Within LDA, a sheet of WSSe in P-3m1 (2 layers) (remark: doubtful) is found to have a VBM depth below vacuum of 4.62 eV.

Within AM05, the (010) surface of HfTiSi4 in Amm2 (5.4 Å film) (remark: doubtful: it includes the strain energy of another functional's geometry) is found to have an E_surf of 2.34 J/m^2.